Computed values

Cs$_2$PdSe$_2$ (Immm)
functional: PBEsol+DMFT
largest lasting moment of a d shell in the paramagnet: 0.013 μB
largest instantaneous moment of a d shell: 0.771 μB

Pd5SiAs (P4/mmm)
functional: PBEsol+DMFT
largest lasting moment of a d shell in the paramagnet: 0.020 μB
largest instantaneous moment of a d shell: 0.752 μB
mass enhancement of the quasiparticles: 1.034

Z-phase NbCrN, uniaxial [001] strain of +2%
functional: PBEsol+DMFT
largest lasting moment of a d shell in the paramagnet: 0.096 μB
largest instantaneous moment of a d shell: 1.922 μB
mass enhancement of the quasiparticles: 1.227

La6MnZnN2 (I4/mmm)
functional: PBEsol+DMFT
largest lasting moment of a d shell in the paramagnet: 3.689 μB
largest instantaneous moment of a d shell: 3.793 μB

Ta2V2WRu (P4mm)
functional: PBEsol+DMFT
largest lasting moment of a d shell in the paramagnet: 0.187 μB
largest instantaneous moment of a d shell: 1.865 μB
mass enhancement of the quasiparticles: 1.132

LuNbSe$_4$ (P2/c)
functional: PBEsol+DMFT
largest lasting moment of a d shell in the paramagnet: 0.055 μB
largest instantaneous moment of a d shell: 1.659 μB

MnBeZn2O4 (I-42m), on the lattice of MgBeZn2O4
functional: PBEsol+DMFT
largest lasting moment of a d shell in the paramagnet: 4.807 μB
largest instantaneous moment of a d shell: 4.827 μB

NbNi$_2$Al (P6$_3$/mmc)
functional: PBEsol+DMFT
largest lasting moment of a d shell in the paramagnet: 0.085 μB
largest instantaneous moment of a d shell: 1.756 μB
mass enhancement of the quasiparticles: 1.267

Ti$_6$PdPt (Pm$\bar{3}$)
functional: PBEsol+DMFT
largest lasting moment of a d shell in the paramagnet: 0.227 μB
largest instantaneous moment of a d shell: 1.655 μB
mass enhancement of the quasiparticles: 1.225

TiSi2-type titanium digermanide, -2% (100) biaxial strain
functional: PBEsol+DMFT
largest lasting moment of a d shell in the paramagnet: 0.082 μB
largest instantaneous moment of a d shell: 1.637 μB
mass enhancement of the quasiparticles: 1.109

LiFe$_2$IO$_6$ (R3), in the unit cell of LiNi$_2$IO$_6$
functional: PBEsol+DMFT
largest lasting moment of a d shell in the paramagnet: 4.686 μB
largest instantaneous moment of a d shell: 4.714 μB

Y$_2$FeZnO$_6$ (R$\bar{3}$), in the unit cell of La$_2$FeZnO$_6$
functional: PBEsol+DMFT
largest lasting moment of a d shell in the paramagnet: 2.112 μB
largest instantaneous moment of a d shell: 2.401 μB

TiCoRhCu (F-43m)
functional: PBEsol+DMFT
largest lasting moment of a d shell in the paramagnet: 0.421 μB
largest instantaneous moment of a d shell: 1.571 μB
mass enhancement of the quasiparticles: 1.441

LiNbO3-type MgTiO3 (R3c)
functional: PBEsol+DMFT
largest lasting moment of a d shell in the paramagnet: 0.000 μB
largest instantaneous moment of a d shell: 1.171 μB

TiSnS$_4$ (Cm)
functional: PBEsol+DMFT
largest lasting moment of a d shell in the paramagnet: 0.024 μB
largest instantaneous moment of a d shell: 1.414 μB

Y$_2$Rh$_2$In (Immm)
functional: PBEsol+DMFT
largest lasting moment of a d shell in the paramagnet: 0.023 μB
largest instantaneous moment of a d shell: 1.179 μB
mass enhancement of the quasiparticles: 1.045

TiPd3 (I4/mmm)
functional: PBEsol+DMFT
largest lasting moment of a d shell in the paramagnet: 0.121 μB
largest instantaneous moment of a d shell: 1.593 μB
mass enhancement of the quasiparticles: 1.134

MnW$_2$Co$_3$Pt$_3$Ni$_3$ (P$\bar{1}$)
functional: PBEsol+DMFT
largest lasting moment of a d shell in the paramagnet: 3.813 μB
largest instantaneous moment of a d shell: 3.922 μB

CaCo2SiP (Fmm2)
functional: PBEsol+DMFT
largest lasting moment of a d shell in the paramagnet: 0.170 μB
largest instantaneous moment of a d shell: 1.361 μB
mass enhancement of the quasiparticles: 1.322

Zr$_2$NbN$_3$ (P$\bar{3}$m1)
functional: PBEsol+DMFT
largest lasting moment of a d shell in the paramagnet: 0.083 μB
largest instantaneous moment of a d shell: 1.603 μB
mass enhancement of the quasiparticles: 1.053

TaNb$_2$W$_3$ (P4/mmm)
functional: PBEsol+DMFT
largest lasting moment of a d shell in the paramagnet: 0.026 μB
largest instantaneous moment of a d shell: 1.703 μB
mass enhancement of the quasiparticles: 1.022

ScFe$_2$In (Fm$\bar{3}$m)
functional: PBEsol+DMFT
largest lasting moment of a d shell in the paramagnet: 1.309 μB
largest instantaneous moment of a d shell: 2.089 μB
mass enhancement of the quasiparticles: 2.470

RhAsS (Pmn2$_1$)
functional: PBEsol+DMFT
largest lasting moment of a d shell in the paramagnet: 0.000 μB
largest instantaneous moment of a d shell: 1.178 μB

NbCoMo4 (Cmmm), on the lattice of NbWMo4
functional: PBEsol+DMFT
largest lasting moment of a d shell in the paramagnet: 1.000 μB
largest instantaneous moment of a d shell: 1.775 μB
mass enhancement of the quasiparticles: 1.924